First-principles data

1. α-cristobalite SiO2(101) with 4.9 single silanols per nm², C atom (in C6H18ClGaSbSi2; bonded to 3 H and Si; one of 6 alike) of the adsorbed product of the step O-GaCl2* + Sb(SiMe3)3 → O-GaCl(Sb(SiMe3)2)* + SiMe3Cl (earlier: GaCl3 monomer binds at O-H and loses Cl as HCl), coverage 0.61 per nm²: PBEsol ΔSCF on r²SCAN+rVV10 geometries (remark: not checked against measurements; the product may have lower forms; less sure, as electrons probably drifted into a level that the hole pulls down) core-level C 1s binding-energy shift (relative to C bonded to 3 H and Si in gaseous Sb(SiMe3)3) 0.09 eV
2. Ru(0001) with 1 ML of H in fcc sites, C atom (in a molecule with no bond to the surface; bonded to 3 H and Si; one of 3 alike) of intact adsorbed trimethyl(pyrrolidino)silane, coverage 0.99 × 10¹⁴ cm⁻²: PBEsol ΔSCF on r²SCAN+rVV10 geometries (remark: not checked against measurements; the hole is probably overscreened in this small cell) core-level C 1s binding-energy shift (relative to C bonded to 3 H and Si in gaseous SiMe3(NC4H8), after adding the adsorbate-free surface's work function) -0.82 eV
3. hydroxyl-covered monoclinic HfO$_{2}$($\bar{1}$11) with OH densities of 2.3 nm⁻² (terminal) and 2.3 nm⁻² (bridging), C atom (in C4H12HfN2; bonded to 3 H and N; one of 4 alike) of the adsorbed product of the step O-H* + O-Hf(NMe2)3* → (O)2Hf(NMe2)2* + HNMe2 (earlier: Hf(NMe2)4 binds at O-H and loses NMe2 as HNMe2), coverage 0.76 × 10¹⁴ cm⁻²: PBEsol ΔSCF on r²SCAN+rVV10 geometries (remark: not checked against measurements; the product may have lower forms) C 1s CLS referenced to C bonded to 3 H and N in free Hf(NMe2)4, average of 8 like atoms -0.47 eV